GaSb [#166], +2% [0001] uniaxial strain by BEEF-vdW → DOS within ~0.2 eV of E<sub>F</sub> 0.063 states/eV per atom, energy relative to the unstrained structure 2.857 meV atom⁻¹, axial stress under uniaxial loading (tensile positive) 1.518 GPa
AgInSn [#131] by r²SCAN+D3(BJ)+SOC → DOS within ~0.2 eV of E<sub>F</sub> 0.346 states/eV per atom